AsAuSb [No. 198] | r²SCAN+rVV10 | magnetization M 0.00 μB/atom